First-principles data

Task: estimate the r²SCAN result for Cr incorporated on the Mg sublattice in spinel Mg<sub>2</sub>VO<sub>4</sub> (on 1 of 16 sublattice sites) (remark: doubtful: the run may have ended in a false, metastable or unconverged electronic or spin state).
Answer: density of states within about 0.4 eV of the Fermi level 0.290 states/eV per atom